Q: What does HSE give for CdMn2ZnTe4 in Pm, monoclinic?
A: The calculated band gap is 1.52 eV.

Q: What does GGA-PBE give for Ta3SnS6 in P63/mcm (+1% biaxial strain in the (11-20) plane)?
A: The calculated band gap is 0.00 eV.